Task: estimate the DFT (PBE) result for MoOs2Al (Fm-3m).
Answer: c44 140.8 GPa, VRH Poisson's ratio 0.319, isotropic aggregate VP 5.500 km s⁻¹, transverse sound velocity vt of the polycrystalline aggregate 2.838 km s⁻¹ and Debye temperature (elastic) 388.4 K

Task: estimate the DFT (PBE) result for In3P2Sb (P3m1) (remark: doubtful).
Answer: c44 21.58 GPa, VRH Poisson's ratio 0.310, Vickers hardness (empirical model) 3.199 GPa, isotropic aggregate VP 3.948 km s⁻¹, transverse sound velocity vt of the polycrystalline aggregate 2.072 km s⁻¹ and Debye temperature (elastic) 223.0 K

Task: estimate the GFN1-xTB (tight binding) result for SiSn (P6_3mc).
Answer: c44 18.47 GPa, VRH Poisson's ratio 0.346, Vickers hardness (empirical model) 3.302 GPa, isotropic aggregate VP 4.574 km s⁻¹, transverse sound velocity vt of the polycrystalline aggregate 2.221 km s⁻¹ and Debye temperature (elastic) 246.2 K

Q: What does SevenNet-0 (machine-learned potential) give for Hg2SeTe (P3m1)?
A: The c44 is 6.81 GPa, the VRH Poisson's ratio is 0.415, the isotropic aggregate VP is 2.461 km s⁻¹, the transverse sound velocity vt of the polycrystalline aggregate is 0.937 km s⁻¹ and the Debye temperature (elastic) is 97.70 K.

Task: estimate the MACE-MPA-0 (machine-learned potential) result for RuCoCdAl (P4mm).
Answer: c44 89.90 GPa, VRH Poisson's ratio 0.304, isotropic aggregate VP 4.795 km s⁻¹, transverse sound velocity vt of the polycrystalline aggregate 2.543 km s⁻¹ and Debye temperature (elastic) 346.5 K

Q: What does r2SCAN meta-GGA give for cubic CaRuO3 (Pm-3m)?
A: The c44 is 56.05 GPa, the maximum atom-resolved spin moment is 1.146 μB, the VRH Poisson's ratio is 0.304, the isotropic aggregate VP is 7.624 km s⁻¹, the transverse sound velocity vt of the polycrystalline aggregate is 4.042 km s⁻¹ and the Debye temperature (elastic) is 591.1 K.
Experimentally, CaRuO3 (orthorhombic distorted perovskite, Pnma) has a Debye temperature of 370 K (ceramic, calorimetric, from T^3 term, 3-10 K, thermal-relaxation calorimetry).

Task: estimate the PET-OMAD-S (machine-learned potential) result for InGaBP3 (P3m1).
Answer: c44 37.84 GPa, VRH Poisson's ratio 0.290, Vickers hardness (empirical model) 6.268 GPa, isotropic aggregate VP 5.736 km s⁻¹, transverse sound velocity vt of the polycrystalline aggregate 3.117 km s⁻¹ and Debye temperature (elastic) 390.2 K

Q: What does SevenNet-0 (machine-learned potential) give for CoAl2 (P-3m1)?
A: The c44 is 30.46 GPa, the VRH Poisson's ratio is 0.419, the isotropic aggregate VP is 6.819 km s⁻¹, the transverse sound velocity vt of the polycrystalline aggregate is 2.543 km s⁻¹ and the Debye temperature (elastic) is 359.4 K.

Q: What does MACE-MPA-0 (machine-learned potential) give for TaW2Nb2 (I4/mmm)?
A: The c44 is 39.00 GPa.

Q: What does r2SCAN meta-GGA give for Sn2TeS (P4/mmm) (constrained to the Pb2TeS lattice)?
A: The c44 is 17.24 GPa, the VRH Poisson's ratio is 0.206, the isotropic aggregate VP is 3.603 km s⁻¹, the transverse sound velocity vt of the polycrystalline aggregate is 2.193 km s⁻¹ and the Debye temperature (elastic) is 229.3 K.

Task: estimate the PET-OMat-S (machine-learned potential) result for Sn2Si3C5 (P3m1).
Answer: c44 105.6 GPa

Q: What does PET-OMat-S (machine-learned potential) give for TaVN2 (P3m1)?
A: The c44 is 29.08 GPa, the VRH Poisson's ratio is 0.426, the isotropic aggregate VP is 5.478 km s⁻¹, the transverse sound velocity vt of the polycrystalline aggregate is 1.962 km s⁻¹ and the Debye temperature (elastic) is 289.1 K.

Task: estimate the SevenNet-0 (machine-learned potential) result for RuCoPtIr (P4mm).
Answer: c44 33.84 GPa, VRH Poisson's ratio 0.378, isotropic aggregate VP 3.698 km s⁻¹, transverse sound velocity vt of the polycrystalline aggregate 1.640 km s⁻¹ and Debye temperature (elastic) 227.5 K

Task: estimate the MACE-MPA-0 (machine-learned potential) result for LaNi3B2 (P6/mmm).
Answer: c44 75.60 GPa, VRH Poisson's ratio 0.296, isotropic aggregate VP 6.134 km s⁻¹, transverse sound velocity vt of the polycrystalline aggregate 3.303 km s⁻¹ and Debye temperature (elastic) 478.9 K

Task: estimate the DFT (PBE) result for indium arsenide (P6_3mc) (constrained to the InSb lattice) (remark: doubtful).
Answer: c44 16.95 GPa, VRH Poisson's ratio 0.057, isotropic aggregate VP 3.021 km s⁻¹, transverse sound velocity vt of the polycrystalline aggregate 2.070 km s⁻¹ and Debye temperature (elastic) 203.1 K
As measured, unstrained InAs (F-43m) has a Poisson's ratio of 0.3, a longitudinal speed of sound of 4.35 km/s and a transverse speed of sound of 2.35 km/s. As measured, unstrained InAs (zincblende, F-43m) has a Debye temperature of 251 K (calorimetric, low-temperature limit).

Q: What does SevenNet-l3i5 (machine-learned potential) give for wurtzite MgTe (P63mc)?
A: The c44 is 10.39 GPa, the VRH Poisson's ratio is 0.345, the isotropic aggregate VP is 3.544 km s⁻¹, the transverse sound velocity vt of the polycrystalline aggregate is 1.724 km s⁻¹ and the Debye temperature (elastic) is 177.1 K.

Task: estimate the PET-OMat-S (machine-learned potential) result for La4TiCAs4 (P-6m2).
Answer: c44 12.66 GPa and VRH Poisson's ratio 0.395

Task: estimate the PET-MAD-S 1.6 (machine-learned potential) result for NaAgClI (P4/mmm).
Answer: c44 8.24 GPa, VRH Poisson's ratio 0.321, isotropic aggregate VP 3.206 km s⁻¹, transverse sound velocity vt of the polycrystalline aggregate 1.646 km s⁻¹ and Debye temperature (elastic) 183.8 K

Q: What does MACE-MPA-0 (machine-learned potential) give for MnCoP (P-62m)?
A: The c44 is 113.2 GPa.

Task: estimate the MACE-MPA-0 (machine-learned potential) result for PtNiCu (P3m1).
Answer: c44 59.45 GPa, VRH Poisson's ratio 0.329, isotropic aggregate VP 4.601 km s⁻¹, transverse sound velocity vt of the polycrystalline aggregate 2.325 km s⁻¹ and Debye temperature (elastic) 329.1 K

Task: estimate the DFT (PBEsol) result for vanadium (Im-3m).
Answer: c44 21.56 GPa
Experimentally, V (Im-3m) has a C44 of 43.53 GPa (cubic, single crystal, 200 K).

Task: estimate the DFT (PBE) result for fcc titanium.
Answer: c44 57.17 GPa, VRH Poisson's ratio 0.357, isotropic aggregate VP 5.856 km s⁻¹, transverse sound velocity vt of the polycrystalline aggregate 2.759 km s⁻¹ and Debye temperature (elastic) 356.7 K
Experiment gives Ti (P63/mmc) a Poisson's ratio of 0.34 (>99% purity), a longitudinal speed of sound of 6070 m/s (298 K), a transverse speed of sound of 3.1 km/s (iodide titanium crystal bar) and a Debye temperature of 425 K (calorimetric, low-temperature specific heat).

Task: estimate the PET-OMat-S (machine-learned potential) result for TaTiC (P3m1).
Answer: c44 54.07 GPa, VRH Poisson's ratio 0.303, isotropic aggregate VP 5.478 km s⁻¹, transverse sound velocity vt of the polycrystalline aggregate 2.912 km s⁻¹ and Debye temperature (elastic) 406.4 K

Task: estimate the DFT (PBE) result for A-type lutetia.
Answer: c44 85.71 GPa

Task: estimate the PBE+D3(BJ) result for platinum disulfide (P-3m1).
Answer: c44 48.85 GPa

Q: What does SevenNet-0 (machine-learned potential) give for Li7HfO6 (R3)?
A: The c44 is 50.82 GPa, the VRH Poisson's ratio is 0.270, the isotropic aggregate VP is 5.868 km s⁻¹, the transverse sound velocity vt of the polycrystalline aggregate is 3.296 km s⁻¹ and the Debye temperature (elastic) is 507.1 K.

Q: What does MACE-MPA-0 (machine-learned potential) give for silver gallium oxide (I-42d)?
A: The c44 is 13.41 GPa and the VRH Poisson's ratio is 0.431.

Task: estimate the PET-OMat-S (machine-learned potential) result for Cr4VN5 (R-3m).
Answer: c44 148.3 GPa, VRH Poisson's ratio 0.273, isotropic aggregate VP 7.957 km s⁻¹, transverse sound velocity vt of the polycrystalline aggregate 4.444 km s⁻¹ and Debye temperature (elastic) 713.9 K

Task: estimate the SevenNet-0 (machine-learned potential) result for Mg4GeSnO8 (P3m1).
Answer: c44 36.47 GPa

Task: estimate the WC result for ZrCoP (F-43m).
Answer: c44 82.61 GPa, VRH Poisson's ratio 0.289, isotropic aggregate VP 6.721 km s⁻¹, transverse sound velocity vt of the polycrystalline aggregate 3.661 km s⁻¹ and Debye temperature (elastic) 492.9 K

Task: estimate the MACE-MPA-0 (machine-learned potential) result for BaCaHf2O6 (P4/mmm).
Answer: c44 66.03 GPa, VRH Poisson's ratio 0.275, isotropic aggregate VP 6.185 km s⁻¹, transverse sound velocity vt of the polycrystalline aggregate 3.444 km s⁻¹ and Debye temperature (elastic) 470.2 K

Task: estimate the DFT (PBEsol) result for LiMgAs (P4/nmm).
Answer: c44 49.11 GPa